First-principles data

PBEsol run on LaBiAl2O6 in No. 125 (remark: doubtful: it includes the strain energy of another functional's geometry) finished: enthalpy of formation = -2.82 eV/atom
PBEsol run on Zn2SSe in No. 24 finished: enthalpy of formation = -0.73 eV/atom